First-principles data

At the r²SCAN level, a Ge dangling bond (backed by three Ge) near the interface of HfO2 on Ge(001) (0.7 Å into the Ge from interface 2, the lower (001) face of Ge against HfO2, total charge 0, reaction: Ge• + H2 → Ge-H + H) (remark: one path at one site in one model; the released atom ends up bonded, not free; an end point may not be fully relaxed; more than one step, with one saddle converged; not checked against measurements) shows a forward reaction barrier of 0.88 eV. According to CCSD(T)//ωB97X-D3(BJ), the gas-phase dissociative ionization e⁻ + 1,4-C6H4F2 → C6H3F2 (SMILES Fc1[c]cc(F)cc1) + H⁺ + 2 e⁻ (parent molecule: 1,4-difluorobenzene) has a thermochemical reaction threshold ΔE(0 K) of 18.53 eV. According to PBEsol ΔSCF on r2SCAN+rVV10 geometries, a surface O atom (bonded to H and In; accepting an H bond from O; 0.1 Å above the adsorbate-free surface's top heavy atom) beside intact adsorbed pyridine on InGaZnO$_4$ (amorphous, 6.9 surface OH per nm²) (surface coverage 0.86 nm⁻²) (remark: its lab check passed, but had no case like this; one small patch, and a learned potential made the glass; the surface is metastable, as it has a lower form; a bond of the surface opens) has a binding energy E$_b$ of the oxygen 1s level with respect to the vacuum level of the surface without adsorbates (calibrated to one measured line) of 535.91 eV and an O 1s binding energy shift relative to the substrate peak of 1.27 eV. According to ωB97M-V//ωB97X-D3(BJ), the gas-phase dissociative electron attachment e⁻ + Mo(CO)(CNMe) → Mo(CNMe)⁻ + CO (CNMe: methyl isocyanide) (remark: not checked against measurements; a ground state's spin is unsure; spin-contaminated) has a thermochemical reaction threshold ΔE(0 K) of 0.53 eV. According to transition-state theory on RPBE//r2SCAN+rVV10, the reaction Sn (second layer) + Si (top layer) → Sn (top layer) + Si (second layer) (direct exchange between the top two layers; the two bonded atoms swap places directly, with no adatom or vacancy to help) on H-covered Si(001)-2×1, strained by +1.5% in its plane (2.44 nm² cell) (remark: not checked against measurements) has a log10 of the rate constant in s⁻¹ at 400 °C of -3.8, a log10 of the rate constant in s⁻¹ at 600 °C of 0.3, a log10 of the rate constant in s⁻¹ at 800 °C of 3.0 and a log10 of the rate constant in s⁻¹ at 1000 °C of 4.8. At the r²SCAN level, an O atom (bonded to 2 In and 1 Ga; 1.62 Å from the defect) at an O vacancy holding two H (charge +2; as one H on metal and a hydroxyl; the missing O was bonded to 1 In, 2 Ga and 1 Zn; nearest metals Ga at 1.7 Å, Ga at 2.2 Å, In at 2.4 Å, Zn at 2.5 Å and Zn at 3.6 Å) in amorphous 1:2:1 indium-gallium-zinc oxide (remark: such values missed their lab check; a learned potential made the glass) shows an electric quadrupole coupling constant C_Q of the O-17 nucleus of 4.14 MHz and a quadrupolar asymmetry parameter η$_Q$ of 0.55. At the CCSD(T) with measured sublimation enthalpies level, the reaction Ru(CH2CHCH2)2(cod)(g) + 9 H2(g) → Ru(s) + 4 C2H4(g) + 6 CH4(g) (cod: 1,5-cyclooctadiene) shows a reaction enthalpy at 298 K of -4.70 eV. According to r2SCAN+rVV10, gallium-doped Hf$_{0.5}$Zr$_{0.5}$O$_2$, monoclinic P21/c polymorph, 6.25% cation-site substitution, 1.56% of O sites vacant as compensation (in-plane lattice fixed to the polar phase's (111) plane at -1% biaxial strain, most stable orientation of this phase, one Hf$_{15}$Zr$_{15}$Ga$_2$O$_{63}$ special quasirandom structure) (remark: the monoclinic phase is strongly distorted) has a crystal volume per cation-sublattice site of 34.45 Å3 and a mean of the two in-plane normal stresses (positive in tension) of 0.4 GPa. According to r²SCAN, an O atom (neighbours Ga at 1.80 Å (which has 3 O), Ga at 1.88 Å (5 O), Zn at 2.05 Å (4 O); 1.83 Å from the defect) at an O vacancy (charge +1; the missing O was bonded to 1 In, 1 Ga and 1 Zn; nearest metals Zn at 2.1 Å, In at 2.4 Å, Ga at 2.4 Å, Ga at 2.6 Å and Zn at 3.2 Å) in amorphous In-Ga-Zn oxide (In:Ga:Zn = 3:2:1) (remark: not checked against measurements; a learned potential made the glass; this form is never the stable one in HSE06) has a ¹⁷O isotropic hyperfine coupling constant of -39.3 MHz, a ¹⁷O hyperfine coupling A$_{xx}$ (smallest-magnitude principal value) of -26.3 MHz, a ¹⁷O hyperfine coupling A$_{yy}$ (intermediate-magnitude principal value) of -26.5 MHz and a principal ¹⁷O hyperfine coupling constant of largest magnitude of -64.9 MHz. According to r2SCAN-D4//ωB97X-D3(BJ), gaseous Ru(OMe)2 (name: dimethoxoruthenium) (remark: not checked against measurements; a ground state's spin is unsure) has an adiabatic ionisation potential (AIP) of 7.63 eV. According to ωB97M-V/SMD//B3LYP-D4 with no outer waters, the dication [Rh(OH)(H$_2$O)$_5$]²⁺ in water (octahedrally coordinated, singlet spin state) has a highest occupied molecular orbital (HOMO) energy of -10.168 eV, a LUMO energy (may be a diffuse state) of -0.244 eV, an implicit solvation energy of -970.5 kJ mol⁻¹ and a dipole moment (origin at the center of mass) of 4.64 D. At the r²SCAN level, interstitial magnesium in Al$_7$BN$_8$ [Cm] (ordered alloy) (remark: the guest may have taken a host atom's site; this charge state isn't settled) shows a d$_{NN}$(Mg–N) at q = -1 of 2.05 angstrom and a d$_{NN}$(Mg–N) at q = -2 of 2.05 angstrom. At the ωB97M-V without VV10//ωB97X-D3(BJ) level, gaseous Pt(MeCp)Me (name: methyl(methylcyclopentadienyl)platinum) (remark: not checked against measurements; a ground state's spin is unsure) shows an isotropic static electronic polarizability of 18.0 Å3. According to r²SCAN, missing oxygen atom in the amorphous In$_2$O$_3$ network (180-atom supercell, sample 5) (remark: a learned potential made the glass; not checked against measurements; the RPA puts such levels lower in energy) has an energy separation E$_C$ − E$_T$ for the +2/0 transition between the lowest-energy sites of the two charge states of -0.83 eV. At the a collision-limit estimate on CCSD(T)//PBE0-D3(BJ) level, the gas-phase reaction BMe2(NCO) → BMe2 + NCO (remark: not checked against measurements) shows a log10 of the upper limit to the high-pressure-limit rate constant (s⁻¹) at 200 °C of -43.6, a log10 of the upper limit to the high-pressure-limit rate constant (s⁻¹) at 300 °C of -32.7 and a log10 of the upper limit to the high-pressure-limit rate constant (s⁻¹) at 400 °C of -25.0. According to harmonic transition-state theory on RPBE//rev-vdW-DF2, the dissociation of adsorbed CF$_2$C(O)CHC(CF$_3$)O into adsorbed CF$_2$C(O)CHC(CF$_2$)O and F on Cu(111) has a log10 k$_f$(200 °C) in s⁻¹ of 1.9, a log10 k$_f$(300 °C) in s⁻¹ of 3.9, a log10 k$_f$(400 °C) in s⁻¹ of 5.3 and a common logarithm of the rate constant of the back reaction in s⁻¹ per site, at 300 °C and unit coverages of 9.7. At the HSE06 level, N on O's site in amorphous In-Ga oxide (In:Ga = 1:1) (at an O site originally bonded to Ga at 1.83 Å, In at 2.11 Å, In at 2.16 Å) (remark: a learned potential made the glass; not checked against measurements, and a related check on crystals missed; one site in one model) shows a (+1/−1) level relative to the valence band maximum of 1.77 eV. According to HSE06, zirconium substituting for hafnium in monoclinic HfO$_2$ (charge -1, spin 1/2, about C1 symmetry, nucleus: Hf with 7 O at 2.07 to 2.25 Å, 3.32 Å from the atom with the most spin) has a spin density integrated over the atom's Voronoi cell of 0.082 electrons, a site-projected net spin of p character (PAW sphere) of 0.001 electrons and an atomic d spin population ρ$_d$ (PAW sphere) of 0.068 electrons. According to r2SCAN+rVV10, the band of the scissor of NH2 bonded to Al (the higher in wavenumber of 2 such; 2 modes per cell) on AlN(0001), with NH2 on three in four of the top Al atoms and NH3 on the rest (1.0 nm² cell) (remark: the slab has an unscreened polarization field) has a harmonic freq. (intensity-weighted avg.) of 1585 cm-1 and a harmonic wavenumber after deuteration (H → D) of 1160 cm-1. According to CCSD(T)//ωB97X-D3(BJ), gaseous TeH(vinyl) (name: hydrido(vinyl)tellurium) (remark: not checked against measurements; the ion is at best metastable) has an adiabatic electron affinity of -0.28 eV and a vertical detachment energy (VDE) of the anion of 1.06 eV. According to HSE06 on r2SCAN geometries, an In atom (neighbours O at 2.13, 2.19, 2.20, 2.24 and 2.26 Å; H at 1.89 Å; nearest metal Ga at 3.23 Å; 1.89 Å from the defect) at an O vacancy holding two H (charge +2; as one H on metal and a hydroxyl; the missing O was bonded to 2 In, 1 Ga and 1 Zn; nearest metals In at 2.1 Å, Zn at 2.2 Å, In at 2.2 Å, Ga at 2.4 Å and Ga at 3.7 Å) in amorphous 10:1:1 indium-gallium-zinc oxide (remark: such values missed their lab check, which had only other elements; a learned potential made the glass) has a C_Q(¹¹⁵In) of 138 MHz and a quadrupolar asymmetry parameter η$_Q$ of 0.55. According to r²SCAN, C [Fd$\bar{3}$m] ((001)[110] shear loading, all other σ$_{ij}$ = 0) (remark: on a k-mesh that may miss the band edges) has a calculated bandgap under a shear strain of 17.5% of 2.39 eV. At the PW6B95-D3(BJ)//ωB97X-D3(BJ) level, the gas-phase addition MoO2(acac)2 + NH3 → MoO(acac)2(NH2)(OH) (acac: acetylacetonate) (remark: not checked against measurements) shows an enthalpy of activation at 298 K (singlet pathway, from separated reactants) of 134.8 kJ mol⁻¹. At the HSE06-D3(BJ)//r2SCAN+rVV10 with a ωB97M-V cluster correction level, the etch step (*NH)(*O)2SiF + HF(g) + H2O(g) → (*NH)(*O)SiF2 + *OH + H2O(g) (HF breaking the Si-O back bond, with H2O as the proton's relay; NH in place of one of the site's O neighbours) on α-cristobalite SiO$_2$(101) slab terminated by 4.9 single Si–OH groups per nm² of surface (1.63 nm² slab model) (remark: not checked against measurements; a better way to the gas may need less) shows an E$_{des}$ of the gaseous product of 0.70 eV.